Crystal	System	Theory	Remark	Segregation energy from the film's middle (negative if favorable) [eV per Ti]
freestanding ZrO2 membrane with (001) faces and 6 cation layers, derived from the polar oIII polymorph (Pca2_1)	c as the polar axis, 1×2 supercell of area 53 Å², positive and negative faces capped with 2 OH⁻ and 2 H⁺ respectively, 1 Zr replaced by Ti in the cation layer nearest the positive face	one-shot HSE06 on r2SCAN+rVV10 orbitals and geometries	the same calculation in r2SCAN+rVV10 missed its lab check	-0.972
vacuum-separated HfO2 (-111) slab containing 6 cation layers and constructed from the monoclinic structure (space group P21/c)	bare, doped with 1 Ti for Hf per 44 Å² cell, dopants in the outermost cation layer	one-shot HSE06 on r2SCAN+rVV10 orbitals and geometries	the same calculation in r2SCAN+rVV10 missed its lab check	-0.274